First-principles data

GaAs (space group P6₃/mmc) by r2SCAN meta-GGA => calculated band gap Eg 0.00 eV; vs experimental value: GaAs (F-43m): band gap = 1.42 eV (298 K, direct)
InGa3Te2Se2 (space group R3m), -1% biaxial strain in the (0001) plane by r2SCAN+D4 => calculated band gap Eg 0.63 eV
hexagonal CrSi₂, +4.5% uniaxial strain along [11-20], other dimensions held by HSE06 hybrid DFT => calculated band gap Eg 1.31 eV; vs experimental value: unstrained CrSi2 (C40, P6222): band gap = 0.35 eV (thermal gap, resistivity and Hall effect)
Sr₄Sb₂O (space group I4mm) by DFT-LDA (remark: doubtful) => calculated band gap Eg 0.89 eV